DFT results

At the r²SCAN level, a (110) slab of InSb (indium antimonide) shows an ionization energy of 4.73 eV. As measured, it has an ionisation energy of 4.77 eV (single crystal, (110) face, 300 K, p-type, 5e14 cm-3, photoelectric emission). At the PBE0 level, BaBiF5 (space group R3m, #160) shows a volume of 14.9 Å³/atom. At the r²SCAN level, GdSc4N5 (space group C2/m, #12) shows an energy of formation of -2.04 eV/atom. At the r²SCAN level, UCo2Si2 (space group I4/mmm) shows a bulk modulus of 154 GPa. At the r²SCAN+D4 level, NH3S4Cl2 (space group P-1, #2) shows a volume of 18.4 Å³/atom. According to GGA-PBE, V3O5 (trivanadium pentoxide) (space group Cmcm, #63) has an energy of formation of -2.29 eV/atom. In the lab, V3O5 (P2/c) shows a formation enthalpy of -1942.7 kJ/mol (298 K). According to r²SCAN+U, iron phosphate-II has a swelling on filling with Li of 9.1 %, a mean voltage on filling with Li of 3.30 V, a mean binding energy of Li in the voids of 3.30 eV per atom, a Li atoms taken up per formula unit of 1 and an energy above rivals once filled with Li of -32 meV per atom. At the r²SCAN level, Rb2NaAsF6 (space group Fm-3m, #225) shows a density of 3.96 g/cm³ and a cohesive energy of 3.76 eV/atom. According to r²SCAN, VMoN2 (space group P6_3/mmc, #194) has a density of 7.88 g/cm³, a cohesive energy of 5.90 eV/atom and a states at Fermi level of 0.27 per eV per atom. At the r²SCAN+U level, KAgNiF5 (space group Pmmm, #47) shows an energy of formation of -2.04 eV/atom. According to DD-r²SCANH with spin-orbit coupling, KCaBi (space group P4/nmm) has a calculated band gap of 1.76 eV. At the GGA-PBE level, SnO (tin monoxide) (space group I4_1/a, #88) shows a net moment of 0.00 μB/atom. According to r²SCAN+U, Na7Ni3O10 (space group C2/m, #12) has a density of 4.06 g/cm³, an energy above competing phases of 82 meV/atom and a states at Fermi level of 0.05 per eV per atom. At the derived from G0W0 with the Bethe-Salpeter equation (from r²SCAN) level, NaLaO2 (sodium lanthanum oxide) (space group I4_1/amd, #141) shows a calculated mismatch between the optical gap and 5.2 eV of 0.37 eV. At the r²SCAN+U level, monoclinic KBiFe2O5 shows a density of 5.39 g/cm³ and an energy above competing phases of -14 meV/atom. According to r²SCAN, Hf2Os3Si (space group P6_3/mmc, #194) has an energy of formation of -0.55 eV/atom.